Computed values

r2SCAN predicts that Ni4Pt4Ga [I4/mmm] has a density of states at the Fermi energy including spin-orbit interaction of 0.76 per eV per atom.
r2SCAN gives Zr4PdAg [P4/mmm, No. 123] a zz component of the Pd electric-field-gradient tensor in its principal axis system of -6.94 ×10²¹ V/m², a ηQ(Pd) of 0.00, a Pd quadrupolar coupling constant CQ (absolute value) of 111 MHz, a frequency of the uppermost Pd NQR line of 33.2 MHz, a zz component of the Ag electric-field-gradient tensor in its principal axis system of -6.56 ×10²¹ V/m² and a ηQ(Ag) of 0.00.
r2SCAN gives elpasolite Cs2KGaF6 an average atomic basin volume of cesium from Bader analysis of 33.2 Å^3, an average atomic basin volume of potassium from Bader analysis of 18.0 Å^3, an average atomic basin volume of gallium from Bader analysis of 6.5 Å^3 and an average atomic basin volume of fluorine from Bader analysis of 15.0 Å^3.
r²SCAN+rVV10 predicts that SrCaPbBr6 [P4_2nm, No. 102] has a Pb 6s orbital occupancy per atom of 2.0, an occupied Pb 6s band centre relative to the VBM of -6.11 eV, a Pb 6p orbital occupancy per atom of 1.3, a Br 4p orbital occupancy per atom of 5.7 and an occupied Br 4p band centre relative to the VBM of -1.36 eV.
r²SCAN+rVV10 predicts that CaInAs [P4/nmm, No. 129] has a Ca-3d N(EF) per eV per Ca atom of 0.091, an In-5s N(EF) per eV per In atom of 0.059, an In-5p N(EF) per eV per In atom of 0.22, an As-4s N(EF) per eV per As atom of 0.003 and an As-4p N(EF) per eV per As atom of 0.45.
r2SCAN predicts that Ni9CuGa2 [P4/mmm] has an interband imaginary permittivity ε″ at 3 eV of 8.9 and an interband imaginary permittivity ε″ at 5 eV of 7.5.
r2SCAN gives Ra2Cr2OSe2F2 [I4/mmm, No. 139] an E_f of -2.40 eV per atom.
r2SCAN predicts that LaYPdPt [Amm2, No. 38] has an average interband ε₂ between 800 and 2500 nm of 27.